DFT results

| Formula | Case | Method | Remark | ΔBE(Co 2p3/2) vs. the substrate peak [eV] |
|---|---|---|---|---|
| clean Co(0001) surface | surface Co atom (bonded to 9 Co, and to C of the adsorbate; 0.1 Å above the adsorbate-free surface's top heavy atom; one of 3 alike) beside the adsorbed product of the step NMe2* → NMe* + CH3* (earlier: NMe2 is adsorbed alone), surface coverage 1.19 nm⁻² | PBEsol ΔSCF on r²SCAN+rVV10 geometries | its lab check passed, but had no case like this; the product may have lower forms; about the mean of a spin-split line | -0.14 |
| CoSi$_2$(111) (bare, Si-Co-Si termination) | surface Co atom (bonded to 7 Si, and to Al of the adsorbate; 0.6 Å below the adsorbate-free surface's top heavy atom) beside intact adsorbed Al(NMe2)3, surface coverage 0.91 nm⁻² | RPBE ΔSCF on r²SCAN+rVV10 geometries | its lab check passed, but had no case like this | 0.02 |